formula	symmetry	experiment	theory	result
WSe2	P63mc	-	r²SCAN with spin–orbit coupling	spin splitting ΔEVB 0.00 meV; SOC-induced conduction-band spin splitting 6 meV
C6H6AgClN4O4	P-1	-	r²SCAN+rVV10	stiffness coefficient c45 7.4 GPa; stiffness coefficient c46 4.4 GPa; stiffness coefficient c56 3.1 GPa
La2AuZn3Al4	P-4m2	-	r2SCAN	zinc 3d occupation number per atom 9.9; occupied Zn 3d band centre relative to EF -7.55 eV; aluminum 3p occupation number per atom 2.6; occupied Al 3p band centre relative to EF -2.72 eV
CaUGe2O7	C2	-	r²SCAN+U shifted to the HSE06 gap	threshold energy for direct absorption of 1 per micrometer 3.30 eV; calculated absorption edge offset above Eg 0.16 eV; threshold energy for direct absorption of 10 per micrometer 5.90 eV; α at 589 nm (direct transitions only) 0.00 per μm; theoretical maximum power conversion efficiency of a 0.5 μm thick solar cell from direct absorption 1.1 %
C12H12CdI2N2	C2/c	-	HSE06	calculated band gap 3.23 eV
Pu2SiO5	C2/c	-	r²SCAN+U	oxygen 2p occupation number per atom 4.9; oxygen 2p band centre (filled states only, valence band top at zero) -4.63 eV
Sr4Rh2TiO9	P321	-	r2SCAN	mean Sr Bader volume 16.2 Å3; mean Rh Bader volume 11.6 Å3; mean Ti Bader volume 7.7 Å3; mean O Bader volume 13.2 Å3
Ba3Pt4Zn2In2	P-3m1	-	r2SCAN	width of the hyperbolic frequency range 0.00 eV; average interband ε₂ between 800 and 2500 nm 30
SiTe	R-3m	SiTe (amorphous): optical gap 1.24 eV (mobility edge to mobility edge transition, pump-probe reflectivity)	HSE06	calculated band gap 0.00 eV
La3Pd7Ag2	R-3m	-	r2SCAN	(ρλ)_max (worst transport axis) 32.2 ×10⁻¹⁶ Ω m²
Zr2Pd2CuAgIn2	P-4m2	-	r2SCAN	(ρλ)_max (worst transport axis) 20.9 ×10⁻¹⁶ Ω m²
Fe7GaN2	Fm-3m	-	r2SCAN	magnetisation μ0M 1.86 T; P(EF) -73 %
C16H34Cu2N8O2PtS4	P-1	-	r²SCAN+rVV10	magnetic moment at the Cu site 0.64 Bohr magnetons; magnetic moment at the O site 0.08 Bohr magnetons
MgAg14Au	Amm2	-	r2SCAN	plasma frequency ωp 7.33 eV; rms Fermi velocity ⟨v_F²⟩^(1/2) 11.7 ×10⁵ m/s; interconnect figure of merit ρλ 11.4 ×10⁻¹⁶ Ω m²; smallest principal plasma frequency 6.73 eV; largest intraband plasma frequency 7.68 eV; product of resistivity and electron mean free path along the most favourable axis 10.5 ×10⁻¹⁶ Ω m²
Rb2K3TcO6	C2/m	-	r2SCAN	formation enthalpy -1.66 eV/atom
Ca2Mo3O8	P-1	-	r²SCAN+U	Curie temperature 35 K; mean-field ordering temperature 247 K; Curie–Weiss temperature -111 K; spin-wave bandwidth 93 meV